crystal & space group & case & theory & longitudinal modulus used as AMSET input [GPa] \\
\hline
GeAsTe & Pnna, no. 52 & temperature: 600, bands: hse06, carriers: electrons, doping: 19 & strained cells' stresses (r2SCAN+rVV10) & 39 \\
SrCd2Sb2 & P-3m1 & temperature: 600, bands: hse06, carriers: holes, doping: 19 & strained cells' stresses (r2SCAN+rVV10) & 73 \\
hafnium iodide (HfI$_{2}$) & P6$_{3}$/mmc, no. 194 & temperature: 600, bands: hse06, carriers: holes, doping: 19 & strained cells' stresses (r2SCAN+rVV10) & 62 \\
lithium molybdenum oxide (LiMoO$_{2}$) & F$\bar{4}$3m, no. 216 & - & strained cells' stresses (r2SCAN) & 338 \\
gold aluminum telluride (AuAlTe$_{2}$) & I$\bar{4}$2d, no. 122 & temperature: 600, bands: hse06, carriers: electrons, doping: 19 & strained cells' stresses (r2SCAN+rVV10) & 86 \\
zinc bismuth antimonide (Zn$_{4}$BiSb$_{7}$) & P2$_{1}$, no. 4 & temperature: 600, bands: hse06, carriers: electrons, doping: 19 & strained cells' stresses (r2SCAN+rVV10) & 76 \\
ScTeS & P$\bar{1}$, no. 2 & temperature: 600, bands: hse06, carriers: holes, doping: 19 & strained cells' stresses (r2SCAN) & 43 \\
cinnabar (HgS) & P3121 & temperature: 900, bands: hse06, carriers: electrons, doping: 19 & strained cells' stresses (r2SCAN+rVV10) & 44 \\
Ag$_{4}$MgCdGe$_{2}$Te$_{8}$ & P$\bar{4}$, no. 81 & temperature: 900, bands: hse06, carriers: holes, doping: 19 & strained cells' stresses (r2SCAN) & 61 \\
calcium lead tin telluride (CaPbSnTe$_{3}$) & Imm2, no. 44 & temperature: 600, bands: hse06, carriers: holes, doping: 19 & strained cells' stresses (r2SCAN+rVV10) & 79 \\
Rb2GaAlSn4 & P21 & - & strained cells' stresses (r2SCAN) & 73 \\
Sn$_{2}$P$_{2}$Se$_{6}$ & R$\bar{3}$, no. 148 & temperature: 600, bands: hse06, carriers: holes, doping: 19 & strained cells' stresses (r2SCAN+rVV10) & 32 \\